DFT results

Calculations on the copper nickel phosphide CuNiP (F4̄3m, cubic) with DFT (PBEsol) yield a θD from the mean sound velocity of 432.7 K. Calculations on the tin silicide SnSi₅ (P2/m, monoclinic) with DFT-LDA yield a θD from the mean sound velocity of 457.1 K. With DFT (PBEsol), we obtain for the calcium tin telluride CaSnTe₂ (R3̄m, rhombohedral) a θD from the mean sound velocity of 223.0 K. Calculations on NbTi₂C₂N (Amm2, orthorhombic) with DFT (PBEsol) yield a θD from the mean sound velocity of 588.8 K. With DFT (PBEsol), we obtain for the rubidium indium bromide RbInBr₆ (P1, triclinic) a θD from the mean sound velocity of 83.29 K. Calculations on SbAsN6 (R3) with BLYP+D3(BJ)+SOC yield a θD from the mean sound velocity of 444.0 K. Calculations on the barium magnesium selenide Ba₄MgSe₅ (R3̄m, rhombohedral) with DFT (PBEsol) yield a θD from the mean sound velocity of 209.2 K. Calculations on WTa2Ru5 (Fmm2) with DFT (PBEsol) yield a θD from the mean sound velocity of 295.6 K. Calculations on the Ba-Ca-Mg compound BaCaMg (I4mm, tetragonal) with DFT (PBEsol) yield a θD from the mean sound velocity of 185.3 K. Calculations on the yttrium indium aluminum nitride Y₄InAl₂N₇ (R3m, rhombohedral) with DFT (PBEsol) yield a θD from the mean sound velocity of 553.9 K. With DFT (PBEsol), we obtain for the magnesium lanthanum tantalum oxide Mg₂LaTaO₆ (C2/m, monoclinic) a θD from the mean sound velocity of 383.8 K. Calculations on Sr2MnO2F2 (I4/mmm) with DFT (PBEsol) (remark: not the ground state) yield a θD from the mean sound velocity of 455.8 K.